First-principles data

1. monoclinic HfO2 (space group P2_1/c), Al at the Hf position next to Zr at the Hf position, net charge -1 e: r2SCAN (remark: such values missed their lab check, which had only other elements) initial-state Hf 4f core-level binding energy shift relative to the pristine crystal for an atom 2.8 Å from the defect center -0.38 eV, initial-state Hf 4f core-level binding energy shift relative to the pristine crystal for an atom 3.0 Å from the defect center -0.29 eV, initial-state Hf 4f core-level binding energy shift relative to the pristine crystal for an atom 4.6 Å from the defect center -0.37 eV
2. HfZrO4 (space group Pc), La on Zr's site next to Y on Zr's site, polar orthorhombic phase, Hf and Zr in alternate (001) planes, charge 0: r2SCAN (remark: such values missed their lab check, which had only other elements) initial-state Hf 4f core-level binding energy shift relative to the pristine crystal for an atom 4.7 Å from the defect center 0.26 eV